Computed values

## In4Se3S [Pm-3m]
LDA results
atomic volume: 23.4 A^3/atom

## AlGaIn4S3Se3 [Cm]
PBE+D3(BJ) results
atomic volume: 23.6 A^3/atom

## ordered In0.5Ga0.5P [P3m1], (0001)-plane biaxial strain: -4.5%
MACE-MPA-0+D3(BJ) (machine-learned potential) results
atomic volume: 21.7 A^3/atom

## AuBiO6Sn2 [Pmm2]
MACE-MPA-0 (machine-learned potential) results
atomic volume: 14.6 A^3/atom